First-principles data

N₂ adsorbed on the Al/Sc termination of Al₃Sc(111)
functional: optB88-vdW//rev-vdW-DF2
remark: the same calculation in rev-vdW-DF2 missed its lab check on binding energies
ΔG_ads (harmonic approximation, 200 °C, 10 Pa): 0.18 eV
ΔG_ads (harmonic approximation, 300 °C, 10 Pa): 0.44 eV
ΔG_ads (harmonic approximation, 400 °C, 10 Pa): 0.70 eV

Al(N(CH3)2)Cl2 adsorbed on Al/Co-terminated CoAl(110)
functional: rev-vdW-DF2
remark: this method missed its lab check on binding energies; some starts fell apart, so it may be short-lived
ΔG_ads (harmonic approximation, 200 °C, 10 Pa): -0.90 eV
ΔG_ads (harmonic approximation, 300 °C, 10 Pa): -0.62 eV
ΔG_ads (harmonic approximation, 400 °C, 10 Pa): -0.34 eV

SiCl₃I on Ni-terminated δ-Ni₂Si(100), axes b < a < c
functional: rev-vdW-DF2
remark: this method missed its lab check on binding energies
ΔG_ads (harmonic approximation, 200 °C, 10 Pa): 0.01 eV
ΔG_ads (harmonic approximation, 300 °C, 10 Pa): 0.27 eV
ΔG_ads (harmonic approximation, 400 °C, 10 Pa): 0.53 eV

MoOBr on Mo(321)
functional: rev-vdW-DF2
remark: this method missed its lab check on binding energies; some starts fell apart, so it may be short-lived
ΔG_ads (harmonic approximation, 200 °C, 10 Pa): -5.61 eV
ΔG_ads (harmonic approximation, 300 °C, 10 Pa): -5.31 eV
ΔG_ads (harmonic approximation, 400 °C, 10 Pa): -5.02 eV

SiCl₂I₂ adsorbate on the silicon-terminated (111) face of TiSi₂ in the C54 structure
functional: optB88-vdW//rev-vdW-DF2
remark: the same calculation in rev-vdW-DF2 missed its lab check on binding energies
ΔG_ads (harmonic approximation, 200 °C, 10 Pa): 0.64 eV
ΔG_ads (harmonic approximation, 300 °C, 10 Pa): 0.91 eV
ΔG_ads (harmonic approximation, 400 °C, 10 Pa): 1.17 eV

Al(C₂H₅)Cl₂ adsorbed on the Al/Rh termination of RhAl(110)
functional: optB88-vdW//rev-vdW-DF2
remark: the same calculation in rev-vdW-DF2 missed its lab check on binding energies
ΔG_ads (harmonic approximation, 200 °C, 10 Pa): -0.61 eV
ΔG_ads (harmonic approximation, 300 °C, 10 Pa): -0.35 eV
ΔG_ads (harmonic approximation, 400 °C, 10 Pa): -0.09 eV

AlHCl2 adsorbed on Ru(0001)
functional: rev-vdW-DF2
remark: this method missed its lab check on binding energies
ΔG_ads (harmonic approximation, 200 °C, 10 Pa): -1.66 eV
ΔG_ads (harmonic approximation, 300 °C, 10 Pa): -1.41 eV
ΔG_ads (harmonic approximation, 400 °C, 10 Pa): -1.16 eV

N₂ on the γ-TiAl(110) surface terminated by Al
functional: r2SCAN+rVV10//rev-vdW-DF2
remark: the same calculation in rev-vdW-DF2 missed its lab check on binding energies; the slab's lower magnetic state isn't used
ΔG_ads (harmonic approximation, 200 °C, 10 Pa): -0.03 eV
ΔG_ads (harmonic approximation, 300 °C, 10 Pa): 0.22 eV
ΔG_ads (harmonic approximation, 400 °C, 10 Pa): 0.47 eV

CH3Cl adsorbed on Si-terminated MnP-type RhSi(011) (axes b < a < c)
functional: rev-vdW-DF2
remark: this method missed its lab check on binding energies
ΔG_ads (harmonic approximation, 200 °C, 10 Pa): 0.61 eV
ΔG_ads (harmonic approximation, 300 °C, 10 Pa): 0.82 eV
ΔG_ads (harmonic approximation, 400 °C, 10 Pa): 1.02 eV

Al(N(CH3)2)2(acac) adsorbed on Al/Ir-terminated IrAl(110), acac: acetylacetonate
functional: optB88-vdW//rev-vdW-DF2
remark: the same calculation in rev-vdW-DF2 missed its lab check on binding energies
ΔG_ads (harmonic approximation, 200 °C, 10 Pa): -0.78 eV
ΔG_ads (harmonic approximation, 300 °C, 10 Pa): -0.39 eV
ΔG_ads (harmonic approximation, 400 °C, 10 Pa): -0.01 eV

SiH₃I adsorbate on NiSi₂(111), Si-terminated
functional: rev-vdW-DF2
remark: this method missed its lab check on binding energies
ΔG_ads (harmonic approximation, 200 °C, 10 Pa): 0.77 eV
ΔG_ads (harmonic approximation, 300 °C, 10 Pa): 1.00 eV
ΔG_ads (harmonic approximation, 400 °C, 10 Pa): 1.22 eV

cyclo[C(CH2CH3)(SiCl3)CHCHCHCH] adsorbed on Ni/Si-terminated NiSi(010) (axes b < a < c)
functional: optB88-vdW//rev-vdW-DF2
remark: the same calculation in rev-vdW-DF2 missed its lab check on binding energies
ΔG_ads (harmonic approximation, 200 °C, 10 Pa): -0.54 eV
ΔG_ads (harmonic approximation, 300 °C, 10 Pa): -0.21 eV
ΔG_ads (harmonic approximation, 400 °C, 10 Pa): 0.11 eV